{"compound": "mercury(II) hexafluorosilicate (HgSiF6)", "space_group": "Fm-3m", "method": "HSE06 with spin-orbit coupling where it matters, over all directions", "average electron effective mass [m0]": 0.60}
{"compound": "AgZnInF6", "space_group": "R3", "method": "r2SCAN+rVV10, without spin-orbit coupling, over all directions", "average electron effective mass [m0]": 0.46}
{"compound": "CuAu3Ga2Al2Te8", "space_group": "P-4", "method": "r2SCAN, without spin-orbit coupling, over all directions", "average electron effective mass [m0]": 0.07}
{"compound": "thorium(IV) phosphide (Th3P4)", "space_group": "I-43d", "method": "HSE06 with spin-orbit coupling where it matters, over all directions", "average electron effective mass [m0]": 0.31}
{"compound": "Zn4In2As3I5", "space_group": "Cmm2", "method": "HSE06 with spin-orbit coupling where it matters", "average electron effective mass [m0]": 0.19}
{"compound": "ScAsSe2S", "space_group": "P63/m", "system": "carriers: electrons", "method": "HSE06 with spin-orbit coupling where it matters, over all directions", "average electron effective mass [m0]": 0.55}
{"compound": "BeAlB", "space_group": "F-43m", "method": "HSE06 with spin-orbit coupling where it matters, over all directions", "average electron effective mass [m0]": 0.26}
{"compound": "MgSeO4", "space_group": "Cmcm", "method": "r2SCAN, without spin-orbit coupling, over all directions", "average electron effective mass [m0]": 0.52}